Computed values

4H-CSi [P6₃mc], antisite Si on the C sublattice next to a vanadium atom occupying a Si lattice site, 4H host, defect with charge -1 and trigonal C3v symmetry by PBEsol at r²SCAN's lattice → mean Si–Si distance (defect Si to 3 neighbours) 2.191 angstrom